First-principles data

[r2SCAN+rVV10] Rb2Ag2NpSe4 (C2/m): hole effective mass along b = 0.44 mₑ, hole effective mass along [100] = 3.2 mₑ
[r2SCAN+rVV10] C14H18Cl2N2O2Pd (P21/c): hole effective mass along [100] = 2.5 mₑ, hole effective mass along b = 13 mₑ